Compound, Case, Method, Remark, per-cell infrared absorption intensity summed over x and y in the surface plane [km/mol]
Si(100)-2×1 saturated with one OH and one H per dimer (OH groups aligned on one side of the row), "band of the Hf-N stretch of N bonded to two C and Hf (mixed with the rock of CH3 bonded to N; 3 modes per cell) at the reacting site after the step O-H* + Hf(NEtMe)4 → O-Hf(NEtMe)3* + HNEtMe, cell covering 1.2 square nanometres", DFT-PBEsol, "not checked against measurements; the product may have lower forms; rough, from few k-points", 91
NH2-functionalized (101) face of α-cristobalite SiO2 (4.9 groups/nm²), "band of the rock of CH2 bonded to C and N (mixed with the rock of CH3 bonded to C; the lower in wavenumber of 2 such; one mode per cell) at the reacting site after the step N-H* + Hf(NEtMe)4 → N-Hf(NEtMe)3* + HNEtMe, cell covering 1.6 square nanometres", DFT-PBEsol, "not checked against measurements; one of several forms of this termination; the product may have lower forms; rough, from few k-points", 2.7